DFT results

PBEsol predicts that the Pb_{In} defect in ZB InAs (charge +1) (remark: the host's gap nearly or wholly closes in this functional) has a Pb–As bond-stretching stiffness for each of the 4 As atoms closest to Pb of 5.0 eV/Å².